Calculated properties

Q: What does DFT (r2SCAN) give for an O vacancy with added N near the interface of amorphous SiO2 on amorphous InGaZnO4 (model 2) (5.7 Å into the amorphous SiO2 from interface 1) (remark: one site in one model; one charge is only metastable; the same calculation in HSE06 missed its lab check)?
A: The Fermi level above the amorphous InGaZnO4 VBM at which charge states +1 and 0 have equal formation energy is -1.21 eV and the Fermi level above the amorphous InGaZnO4 VBM at which charge states 0 and -1 have equal formation energy is 1.67 eV.

Q: What does TASK give for N_O with added F near the a-Al2O3/a-InGaZnO4 interface (2.5 Å into the a-InGaZnO4 from interface 1) (remark: one site in one model; a metastable level in HSE06; the glass itself may hold the carrier; includes a wider rearrangement of the stack; the same calculation in HSE06 missed its lab check)?
A: The Fermi level above the amorphous InGaZnO4 VBM at which charge states +1 and 0 have equal formation energy is 0.87 eV.